- tetragonal VHfS<sub>4</sub> [I-4], ferromagnetic (110) planes stacked antiferromagnetically: PBEsol+SOC maximum local spin moment 0.750 μ_B, maximum absolute local orbital moment 0.017 μ_B, total energy referenced to the ferromagnetically initialised calculation 17.20 meV per V atom
- trigonal Sr<sub>3</sub>Ag<sub>2</sub>Zn<sub>2</sub>P<sub>4</sub> [P-3m1]: DFT (r2SCAN) lattice parameter a 4.290 angstrom, unit cell dimension c 15.39 angstrom, crystal density 4.965 g/cm3, average nearest-neighbor distance 2.656 angstrom
- trigonal In<sub>5</sub>AlP<sub>3</sub>Sb<sub>3</sub> [P3m1]: MACE-MPA-0 (machine-learned potential) elastic stiffness coefficient c<sub>44</sub> 15.50 GPa, Voigt-Reuss-Hill Poisson ratio ν<sub>VRH</sub> 0.336, Vickers hardness (empirical model) 2.840 GPa, speed of sound (longitudinal, polycrystalline) 3.931 km s⁻¹, transverse sound velocity v<sub>t</sub> of the polycrystalline aggregate 1.956 km s⁻¹, θ<sub>D</sub> from elastic constants 210.7 K
- orthorhombic Ba<sub>3</sub>GeAlSn<sub>2</sub> [Imm2], uniaxial strain ∥ [100]: -4.5%, transverse dimensions constant: hybrid DFT (HSE06) theoretical bandgap 0.00 eV